First-principles data

At the DFT-r2SCAN level, delafossite CuScO2 (No. 166) shows a density of 4.548 g/cm³, a mean distance to the nearest neighbour of 1.902 Å, a lattice constant a of 3.224 Å, a lattice constant c of 17.10 Å and a mean distance from Sc to its 6 nearest neighbours of 2.123 Å. Experiment gives it a = 3.22, c = 17.099 Å (delafossite).

According to DFT-PBEsol, orthorhombic Sr3PbO4 (No. 38) has a lowest optical phonon at the zone centre (negative if imaginary) of -109.1 cm⁻¹, a mean electronic relative permittivity of 5.638 and a long-wavelength refractive index (mean over directions) of 2.374.

At the optPBE-vdW level, tetragonal Sc5TiIn2N2 (No. 139) shows a computed band gap of 0.00 eV.

At the WC level, CsCl-type PdLi shows a density of states within about 0.2 eV of the Fermi level of 0.329 states/eV per atom and a mean Fermi velocity of 7.691 10⁵ m/s.

At the DFT-HSE06 level, Sc3S2 (R-3m) shows a density of states within about 0.2 eV of the Fermi level of 0.567 states/eV per atom.

At the TASK level, trigonal RbKZrF6 (No. 149) (remark: doubtful) shows a hole mass (harmonic mean over directions) of 6.240 m_e.

At the r²SCAN+D3(BJ)-ATM level, LN-type ZnSnO3 (uniaxial strain ∥ [0001]: +2.25%) shows an energy relative to the unstrained cell of 3.606 meV/atom and a uniaxial stress, positive in tension of 4.635 GPa.

According to DFT-r2SCAN, tetragonal Ti4CuAg (No. 123) has a resistivity from phonons at 300 K (in the basal plane) of 38.28 μΩ cm, a resistivity from phonons at 300 K (along c) of 47.90 μΩ cm, an electron-phonon coupling constant λ of 0.338 and an electrons' mean free path at 300 K of 5.246 nm.